Computed values

SrMg5In2 in Immm, Sn substituting for In, 1 in 6
functional: optB86b-vdW
remark: doubtful: it includes the strain energy of another functional's geometry
substitution energy: -0.46 eV